Computed values

When a sheet of CdInAlS4 (two layers, parallel, S over a deeper S) is calculated with LDA, the calculated minimum direct band gap is 0.589 eV.
When a sheet of CdI2 (two layers, parallel, I over a deeper I) is calculated with HSE06@PBE, the calculated minimum direct band gap is 3.405 eV.
When an isolated sheet of calcium dichloride is calculated with HSE06@PBE, the calculated minimum direct band gap is 7.685 eV.
When an isolated sheet of HfSSe (two layers, turned 180°, S over S) is calculated with PBE0@PBE, the calculated minimum direct band gap is 3.235 eV.
We ran PBE+D3(BJ) on an isolated sheet of InGaSTe (two layers, turned 180°, S over Te) and found that its calculated minimum direct band gap is 0.886 eV.
We ran HSE06 on an isolated sheet of molybdenum(IV) telluride (two layers, parallel, Te over a hollow) and found that its calculated minimum direct band gap is 1.540 eV.
We ran optB88-vdW on an isolated sheet of indium(II) sulfide and found that its calculated minimum direct band gap is 1.728 eV.
When an isolated sheet of lead(II) selenide (two layers, turned 180°, Pb over Pb) is calculated with HSE06, the calculated minimum direct band gap is 0.906 eV.